DFT results

Task: estimate the DFT (PBE) result for NaLiTa2O6 (space group R32).
Answer: lowest Γ-point phonon frequency excluding acoustic modes (imaginary reported as negative) -139.3 1/cm

Task: estimate the hybrid DFT (HSE06) result for Ba2ZrPbO6 (space group P4/mmm, #123) (in the Ba2TiPbO6 lattice).
Answer: calculated lowest direct bandgap 2.933 eV